Simulation summary

crystal	method	remark	result
WB2 (0001) grown on ZnGa2O4 (111)	r²SCAN+rVV10	this method failed a lab check: work of separation	interface separation energy 3.13 J m-2
TaY electrode on amorphous Al2O3	r2SCAN	a learned potential made the glass; this method failed a lab check: effective work function on HfO₂	EWF 3.447 eV
PbTi3O7 (001) covered by rhombohedral MoS2 (0001)	r²SCAN+rVV10 with HSE06 band edges	-	valence band offset (MoS2 relative to PbTi3O7) 1.13 eV; conduction band offset (MoS2 relative to PbTi3O7) -0.75 eV
bilayer with MoSeTe on top of ZrSeS	r²SCAN+rVV10 with HSE06 band edges	unreliable, as it has next to no gap	conduction band offset (MoSeTe relative to ZrSeS) 1.319 eV